With DFT-r2SCAN, we obtain for a nickel-for-vanadium substitution in Ta4VN5 (space group #187) (substituted fraction x = 1/4) a near-Fermi-level density of states (DOS, window half-width ≈ 0.4 eV) of 0.181 states/eV per atom, a spin polarization P close to the Fermi level of 31.67 %, a total spin magnetic moment of the cell of 3.287 μ_B and a highest spin magnetic moment among all atomic sites of 1.004 μ_B. Calculations on a neutral Au-on-Pd antisite in Pd2AuZn3 (space group P4/mmm) (24-atom cell) with DFT-r2SCAN yield a near-Fermi-level density of states (DOS, window half-width ≈ 0.4 eV) of 0.295 states/eV per atom. Calculations on a neutral Nb vacancy (next to 8 Nb) in Nb3Mo (space group P4/mmm) (32-atom cell) with DFT-r2SCAN yield a near-Fermi-level density of states (DOS, window half-width ≈ 0.4 eV) of 1.026 states/eV per atom. With DFT-PBEsol, we obtain for CrFe2GaC (space group #123) a near-Fermi-level density of states (DOS, window half-width ≈ 0.4 eV) of 0.879 states/eV per atom, a spin polarization P close to the Fermi level of -12.29 % and a highest spin magnetic moment among all atomic sites of 1.046 μ_B. With DFT-HSE06, we obtain for Pt2NiCu5 (space group #115) (remark: doubtful: the cells may be in different spin or electronic states, so their differences needn't come from the stated change) a near-Fermi-level density of states (DOS, window half-width ≈ 0.4 eV) of 0.365 states/eV per atom. Calculations on Hf substituting for W (site 1 of 2) in TaW2MoP4 (space group P3m1) (1 in 8) with DFT-r2SCAN yield a near-Fermi-level density of states (DOS, window half-width ≈ 0.4 eV) of 0.373 states/eV per atom. Calculations on a palladium-for-platinum substitution in BaPtGe3 (space group #107) (substituted fraction x = 1/5) with DFT-r2SCAN yield a near-Fermi-level density of states (DOS, window half-width ≈ 0.4 eV) of 0.328 states/eV per atom. With r2SCAN+SOC, we obtain for In substituting for Sc (site 3 of 3) in Sc5Ti3N8 (space group R-3m) (1 in 10) a near-Fermi-level density of states (DOS, window half-width ≈ 0.4 eV) of 0.273 states/eV per atom. Calculations on a carbon-for-nitrogen substitution in Sr2RhAuN (space group #123) (substituted fraction x = 1/6) with v2-sregTM yield a near-Fermi-level density of states (DOS, window half-width ≈ 0.4 eV) of 0.390 states/eV per atom. With optB88-vdW, we obtain for a selenium-for-tellurium substitution (site 1 of 2) in mitrofanovite Pt3Te4 (space group #166) (substituted fraction x = 1/16) a near-Fermi-level density of states (DOS, window half-width ≈ 0.4 eV) of 0.342 states/eV per atom. Calculations on a germanium-for-indium substitution in CaYAgIn (space group #216) (substituted fraction x = 1/8) with r2SCAN+rVV10 yield a near-Fermi-level density of states (DOS, window half-width ≈ 0.4 eV) of 0.451 states/eV per atom. Calculations on a carbon-for-boron substitution in YFeCo3B (space group #191) (substituted fraction x = 1/6) with DFT-PBEsol yield a near-Fermi-level density of states (DOS, window half-width ≈ 0.4 eV) of 0.895 states/eV per atom, a spin polarization P close to the Fermi level of -27.71 %, a total spin magnetic moment of the cell of 24.65 μ_B and a highest spin magnetic moment among all atomic sites of 2.550 μ_B. With DFT-r2SCAN, we obtain for Sc4Ag2ZnAl (space group #166) a near-Fermi-level density of states (DOS, window half-width ≈ 0.4 eV) of 0.792 states/eV per atom. With DFT-r2SCAN, we obtain for a lithium-for-gallium substitution in CaRh3GaGe (space group #187) (substituted fraction x = 1/6) a near-Fermi-level density of states (DOS, window half-width ≈ 0.4 eV) of 0.474 states/eV per atom. Calculations on Sr8In2P (space group #2) with DFT-HSE06 yield a near-Fermi-level density of states (DOS, window half-width ≈ 0.4 eV) of 0.657 states/eV per atom. With rev-vdW-DF2, we obtain for Cd3Sn2PbAs3Sb3 (space group #8) a near-Fermi-level density of states (DOS, window half-width ≈ 0.4 eV) of 0.164 states/eV per atom. Calculations on neutral antisite aluminum on the platinum sublattice (site 1 of 2) in Pt3Cu2Al10 (space group #139) (30-atom host supercell) with DFT-PBEsol yield a near-Fermi-level density of states (DOS, window half-width ≈ 0.4 eV) of 0.333 states/eV per atom. With DFT (LDA), we obtain for an arsenic-for-silicon substitution in Zr5Sn3Si (space group #193) (substituted fraction x = 1/4) a near-Fermi-level density of states (DOS, window half-width ≈ 0.4 eV) of 0.578 states/eV per atom. Calculations on a neutral vacancy on the tellurium sublattice (site 2 of 5) in La2Te5 (space group #63) (28-atom host supercell) with rVV10 yield a near-Fermi-level density of states (DOS, window half-width ≈ 0.4 eV) of 0.327 states/eV per atom. With DFT-HSE06, we obtain for an iridium-for-hafnium substitution in Hf2Ge (space group #140) (substituted fraction x = 1/16) a near-Fermi-level density of states (DOS, window half-width ≈ 0.4 eV) of 0.383 states/eV per atom. With DFT-r2SCAN, we obtain for V4AgGaC2 (space group P-6m2) a near-Fermi-level density of states (DOS, window half-width ≈ 0.4 eV) of 0.572 states/eV per atom. Calculations on Sc4FeRh3 (space group #139) with optB86b-vdW yield a near-Fermi-level density of states (DOS, window half-width ≈ 0.4 eV) of 0.523 states/eV per atom. With DFT (LDA), we obtain for BaIr4Ge6 (space group #121) a near-Fermi-level density of states (DOS, window half-width ≈ 0.4 eV) of 0.255 states/eV per atom. Calculations on NiAgCu3 (space group Cm) with mBEEF yield a near-Fermi-level density of states (DOS, window half-width ≈ 0.4 eV) of 0.488 states/eV per atom, a spin polarization P close to the Fermi level of -34.38 % and a highest spin magnetic moment among all atomic sites of 0.548 μ_B. Calculations on CaFeCoC2 (space group I-4m2) with AM05 yield a near-Fermi-level density of states (DOS, window half-width ≈ 0.4 eV) of 0.421 states/eV per atom. Calculations on Nb2Pd (space group P4/nmm) with DFT-HSE06 yield a near-Fermi-level density of states (DOS, window half-width ≈ 0.4 eV) of 0.646 states/eV per atom. With DFT-PBEsol, we obtain for LaIrPd (space group Imma) a near-Fermi-level density of states (DOS, window half-width ≈ 0.4 eV) of 0.665 states/eV per atom, a modulus of rigidity (Hill average) of 53.32 GPa, a modulus of elasticity (Hill average) of 143.8 GPa, a Poisson's ratio (Voigt–Reuss–Hill average) of 0.348, an isotropic aggregate VP of 4.215 km s⁻¹ and a polycrystalline transverse sound velocity of 2.033 km s⁻¹. Calculations on ZrCoSiGe (space group R3m) with LDA+SOC yield a near-Fermi-level density of states (DOS, window half-width ≈ 0.4 eV) of 0.568 states/eV per atom. With HSE12, we obtain for a neutral Pt-on-Ca antisite in CaPtAl (space group Pbcm) (24-atom cell) a near-Fermi-level density of states (DOS, window half-width ≈ 0.4 eV) of 0.327 states/eV per atom. With DFT (LDA), we obtain for an arsenic-for-niobium substitution in AlB2-type NbB2 (substituted fraction x = 1/8) a near-Fermi-level density of states (DOS, window half-width ≈ 0.4 eV) of 0.321 states/eV per atom. Calculations on a palladium-for-ruthenium substitution in WMoRuIr (space group #47) (substituted fraction x = 1/8) with DFT-r2SCAN yield a near-Fermi-level density of states (DOS, window half-width ≈ 0.4 eV) of 0.681 states/eV per atom. Calculations on a nickel-for-silicon substitution in Mn3Si (space group #225) (substituted fraction x = 1/8) with DFT-r2SCAN (remark: doubtful: the cells may be in different spin or electronic states, so their differences needn't come from the stated change) yield a near-Fermi-level density of states (DOS, window half-width ≈ 0.4 eV) of 0.610 states/eV per atom, a spin polarization P close to the Fermi level of 38.82 %, a total spin magnetic moment of the cell of 56.18 μ_B and a highest spin magnetic moment among all atomic sites of 3.266 μ_B.